DFT results

Within rSCAN, the (0001) facet of hexagonal-diamond Ge (space group No. 194) (13.2 Å film with H-terminated surfaces) is found to have a surface formation energy with respect to the bulk and H2 molecules of 0.269 J/m^2.